| Compound | Symmetry | Case | Functional | Density of electronic states g(E) within roughly 0.4 eV on either side of the Fermi level [states/eV per atom] |
|---|---|---|---|---|
| Zr2Ta4C5Si | #6 | niobium incorporated on the tantalum sublattice (6-fold site), 1 in every 8 substituted | optB86b-vdW | 0.315 |
| Zr2Pd9Ga | #123 | tantalum incorporated on the zirconium sublattice, 1 in every 4 substituted | PBEsol | 0.196 |